Simulation summary

Hf₂PtAu, (001) slab, around 13 Å in thickness, indices relative to the ordered structure's axes, outermost Hf exchanged for Sc by r2SCAN => electron work function 2.82 eV
RbNaCuP (P2₁/m, no. 11), neutral V_P defect, simulation box of 32 atoms by vdW-DF-cx (remark: doubtful: the moment doesn't fit the electron count, so bands are partly filled on this k-mesh) => total spin magnetic moment of the cell 0.866 μ_B, largest local magnetic moment (spin contribution) 0.096 μ_B
SrCo4RhP2 (Immm) by r2SCAN => near-Fermi-level density of states (DOS, window half-width ≈ 0.4 eV) 0.976 states/eV per atom, Hill shear modulus 83.35 GPa, modulus of elasticity (Hill average) 210.1 GPa, ΔH_mix relative to SrRh₅P₂ (Immm) and SrCo₅P₂ (Immm) -10.01 meV per atom, Poisson's ratio (Hill) 0.260, polycrystalline P-wave velocity 5.912 km/s
Co4Cu3 (R-3m), (11-20) surface, 4.9 Å film by r2SCAN => surface energy γ 2.25 J/m^2